RhMgTlI6 (#149) | r²SCAN-L | formation energy from the elements: -0.82 eV per atom
Zn2Cd2Se3Te (#8) | optPBE-vdW (remark: doubtful: it includes the strain energy of another functional's geometry) | formation energy from the elements: -0.59 eV per atom
SnGaCu (#129) | LDA | formation energy from the elements: 0.00 eV per atom
AlInBaTe4 (#125) | r2SCAN | formation energy from the elements: -1.04 eV per atom